Within r2SCAN, ZrMoSiC3 [P3m1] (on the lattice of TiMoSiC3) is found to have a mean distance to the nearest neighbour of 1.938 Å and a mean distance from the Zr site to its 4 nearest neighbours of 2.100 Å.

Within r2SCAN, SrPd3B [Imma] (on the lattice of SrNi3B) is found to have a mean distance to the nearest neighbour of 2.258 Å and a mean distance from the Pd site to its 2 nearest neighbours of 2.093 Å.